Simulation summary

## N2O adsorbate on the unpassivated Ta-terminated θ-TaN(0001) surface, coverage 1.12 per nm², intact
r2SCAN+rVV10 results
remark: this method missed its lab check; the surface is metastable, as it has a lower form; at best metastable, as a reacted form is lower in r2SCAN+rVV10
adsorption energy (negative if bound): -3.83 eV

## NH3 adsorbed on Si(100)-(2×1), with one OH and one H on each dimer, and every OH on the same side of the row, coverage 0.85 per nm², intact
rev-vdW-DF2//r2SCAN+rVV10 results
remark: not checked against measurements
adsorption energy (negative if bound): -0.70 eV